DFT results

Within DFT (PBE), the (100) face of PdPtSi₂ [Pmn2₁] (5.3 Å film) (remark: doubtful: it includes the strain energy of another functional's geometry) is found to have an E_surf of 1.41 J m⁻². Within DFT (r2SCAN), the (101) face of Al₄CuRu [P4/mmm] (10.0 Å film) (remark: doubtful: it includes the strain energy of another functional's geometry) is found to have an E_surf of 1.30 J m⁻². The (110) face of Ti₂CN [P4/mmm] (4.2 Å film) was studied in DFT (PBEsol), where its E_surf equals 1.80 J m⁻². The (11-20) surface of ZnZrO3 [R3c] (5.3 Å film) was studied in DFT (PBEsol), where its E_surf equals 1.28 J m⁻². The (100) face of ordered Si₂.₅Ge₁.₅C [Imm2] (7.0 Å film) was studied in DFT-LDA (remark: doubtful: it includes the strain energy of another functional's geometry), where its E_surf equals 1.29 J m⁻². The (11-20) face of ordered KCl₀.₅I₀.₅ [R-3m] (4.5 Å film) was studied in WC, where its E_surf equals 0.21 J m⁻². The (100) face of lithium calcium germanate [I-42m] (7.7 Å film) was studied in rigid-ion Morse (force field), where its E_surf equals 1.18 J m⁻². Within MACE-MPA-0 (machine-learned potential), the (100) face of NiFe₄ [C2/m] (5.7 Å film) is found to have an E_surf of 2.67 J m⁻². Within DFT (r2SCAN), the (100) face of orthorhombic SnPd (6.1 Å film) is found to have an E_surf of 1.19 J m⁻². The (10-10) face of SnPbS₂ [R-3m] (7.3 Å film) was studied in DFT (PBEsol) (remark: doubtful: it includes the strain energy of another functional's geometry), where its E_surf equals 0.34 J m⁻². Within MACE-MPA-0 (machine-learned potential), the (100) face of Hf₂N₂O [C2/m] (17.8 Å film) is found to have an E_surf of 1.55 J m⁻². The (11-20) face of SnPb₂Se₃ [P-3m1] (4.3 Å film) was studied in DFT (PBEsol), where its E_surf equals 0.26 J m⁻².